Computed values

- a-SiO2 with a surface OH coverage of 4.1 per nm², reaction Mo(cht)(CO)3 → Mo(cht)(CO)2* + CO (Mo(cht)(CO)3 = tricarbonyl(cycloheptatriene)molybdenum) at a full inhibitor layer of butylphosphonic acid (bound by BuPO3H2 + OH* → PC4H10O3* + H2O; 3.4 per nm²), less one molecule per cell,, 1.45 nm² supercell: ωB97M-V//r2SCAN+rVV10 (remark: not checked against measurements; a spectator ligand has slipped on or left its metal; from a constrained structure, not a true saddle; one patch of a glass that a learned potential made; the slab has a lower form) transition-state energy (relative to the separated reactants) 1.20 eV, activation barrier (from the adsorbed state) 1.98 eV, shift of the transition-state energy by the inhibitor (inhibited less uninhibited surface, each at its best site) 0.85 eV